{"compound": "Co₃Cu intermetallic", "space_group": "I4/mmm, #139", "method": "MEAM (force field)", "atomic volume [Å3/atom]": 11.4}